Simulation summary

Within ωB97M-V/SMD//B3LYP-D4 with no outer waters, aqueous [Bi(C2H5NO2)(OH)(H2O)3]²⁺ (distorted pentagonal pyramidal, singlet, ligand bound by 2 carboxyl O, protonated at amine N; ligand, in any protonation state: glycinate) is found to have a lowest Wiberg bond order from Bi to the ligand's carboxyl O of 0.21, a highest Wiberg bond order from Bi to the ligand's carboxyl O of 0.26, a Wiberg bond order from Bi to hydroxide of 0.74, a lowest Wiberg bond order from Bi to water of 0.23 and a highest Wiberg bond order from Bi to water of 0.24.